AlB2-type TaB2 in P6/mmm by r2SCAN => magnetic moment 0.0 μB/atom